First-principles data

MoZnAl₂ [I4/mmm, tetragonal] by DFT (r2SCAN) → volume 14 Å³/atom
KHfS₂ [R3̄m, rhombohedral] by r2SCAN+rVV10 → least plasma energy over polarisations 1.25 eV, share of sunlight that a flat surface absorbs 58 %, plasmonic quality −ε1/ε2 at 633 nm 0.00, reflectance at 633 nm 12 %
ScSe [P6₃/mmc, hexagonal] by DFT (r2SCAN) → formation energy -1.8 eV/atom
ReGa [P6₃/mmc, hexagonal] by DFT (r2SCAN) → density 13.84 g/cm³, energy above competing phases 45 meV/atom, cohesive energy 5.25 eV/atom, states at Fermi level 0.32 per eV per atom
NiF3 [R-3] by harmonic phonons (r2SCAN+U, with PBE+U's Born charges) → lowest optical phonon at Γ (negative if imaginary) by r2SCAN+U 168 cm⁻¹, highest phonon at Γ without the LO shift by r2SCAN+U 621 cm⁻¹, lowest phonon among the waves that double the cell (negative if imaginary) by r2SCAN+U 100 cm⁻¹, most imaginary phonon (negative, or 0 if there is none) by r2SCAN+U 0 cm⁻¹, top of the phonon spectrum by r2SCAN+U 669 cm⁻¹, mean phonon frequency by r2SCAN+U 336 cm⁻¹
ThSiP₄ [P2₁, monoclinic] by DFT (r2SCAN) → volume 20 Å³/atom
CsCl-type Mg₀.₅Hg₀.₅ by r2SCAN+rVV10 → width of the hyperbolic range of photon energy 0.00 eV, chroma C* 9, lightness L* 97, redness a* -4, yellowness b* 8, least plasma energy over polarisations 9.78 eV
YSbSiO6 [P312] by DFT (r2SCAN) → density 5.34 g/cm³, energy above competing phases 56 meV/atom, cohesive energy 5.86 eV/atom
L10 FePd by phonons alone in PBEsol, with the spins held in order, at 300 K → phonon-limited resistivity at 300 K 2.29 μΩ cm, phonon-limited mean free path of electrons at 300 K 71.3 nm
AlWO4 [Immm] by DFT (r2SCAN) → magnetic moment 0.0 μB/atom
Ti₄GeC₃ [R3̄m, rhombohedral] by a learned potential, which relaxed it where DFT didn't → volume, as a learned potential alone relaxes it 11.67 Å³ per atom, formation energy, as a learned potential alone relaxes it -0.861 eV per atom, energy above rivals, as a learned potential alone relaxes it 34 meV per atom
MgTiH₄ [R3̄m, rhombohedral] by DFT (r2SCAN) → spin polarisation of the current, negative for the minority spin 0.0 %
ScTiAl₃C₄ [P6₃mc, hexagonal] by DFT (r2SCAN) → volume 11 Å³/atom
CaO₂ [Pa3̄, cubic] by r2SCAN+rVV10 → volume 13 Å³/atom
PrPd₂In₇ [I4/mmm, tetragonal] by r2SCAN+rVV10 → volume 23 Å³/atom
Li9Zn2P2F7 [Imm2] by DFT (r2SCAN) → calculated band gap 2.0 eV